Au2CuSn [R3m]; TM; V/N 18 Å³ per atom
zinc-blende Si0.5Ge0.5 [F-43m, #216]; GFN1-xTB (tight binding); V/N 23 Å³ per atom